Compound  Space group  Method  Result
ScOCl (scandium oxychloride)  R-3m  r²SCAN+rVV10  density 3.29 g cm⁻³; energy above the convex hull of competing phases -55 meV atom⁻¹; E_coh per atom 6.14 eV/atom
Na₂BrCl₃  R-3m  DFT (r2SCAN)  density 2.42 g cm⁻³; energy above the convex hull of competing phases 19 meV atom⁻¹; E_coh per atom 2.64 eV/atom
Co₄NiIr  P-6  DFT (r2SCAN)  density 11.84 g cm⁻³; energy above the convex hull of competing phases 3 meV atom⁻¹; E_coh per atom 5.13 eV/atom; Fermi-level density of states 0.75 per eV per atom
Y2B3C2  Cmmm  DFT (r2SCAN)  density 4.59 g cm⁻³; energy above the convex hull of competing phases 3 meV atom⁻¹; E_coh per atom 6.61 eV/atom; Fermi-level density of states 0.295 per eV per atom